Calculations on B3-type ZnO with Mg at 58.3% cation-site occupancy (stress-free, Mg$_{28}$Zn$_{20}$O$_{48}$ SQS supercell, one configuration) with DFT-LDA (remark: not checked against measurements) yield an energy relative to the wurtzite phase of 36.1 meV per formula unit. With r2SCAN+rVV10, we obtain for cubic rocksalt (B1) ZnO with 75% magnesium substitution on the cation sublattice (stress-free, Mg$_{36}$Zn$_{12}$O$_{48}$ SQS supercell, one configuration) (remark: this method missed its lab check) an energy relative to the wurtzite phase of -159.2 meV per formula unit. Calculations on layered hexagonal GaN alloyed with Lu (16.7% of the cation sublattice), flat layers imposed (stress-free, Ga$_{40}$Lu$_{8}$N$_{48}$ SQS supercell, one configuration) with r2SCAN+rVV10 (remark: not checked against measurements) yield an energy relative to the wurtzite phase of 352.1 meV per formula unit. Calculations on zinc blende Al0.75Sc0.25N with Zr on 18.8% of the cation sites and compensating vacancies on 6.25% of the cation sites (stress-free, one quasi-random Al24Sc12Zr9N48 cell) with DFT-LDA (remark: not checked against measurements) yield an energy relative to the wurtzite phase of 170.0 meV per formula unit.